Computed values

r2SCAN on HSE06 geometries predicts that Tc at the Ga position in InGaZnO4 in P2/m (Ga and Zn ordered in rows, charge +2, spin 1, about Cs symmetry, nucleus: Tc with 5 O at 1.78 to 2.10 Å, part of the defect and with the most spin) (remark: not checked against measurements) has a quadrupole coupling eQVzz/h of ⁹⁹Tc of 54.8 MHz.
HSE06 predicts that Tc on Si's site in diamond cubic Si in Fd-3m (charge +1, spin 1, about Td symmetry, nucleus: Tc with 4 Si at 2.41 to 2.42 Å, part of the defect and with the most spin) (remark: not checked against measurements; not fully relaxed) has a quadrupole coupling eQVzz/h of ⁹⁹Tc of 0.00 MHz.